Simulation summary

r²SCAN predicts that 2H-CuAlO2 in P63/mmc (+1% biaxial strain in the (10-10) plane) has an energy relative to the unstrained cell of 2.859 meV/atom and a mean in-plane stress, positive in tension of 4.859 GPa.

PBEsol+DMFT gives CdLa2MnO6 in R3, no. 146 (R3 order with 43% unlike pairs) a computed band gap of 2.26 eV.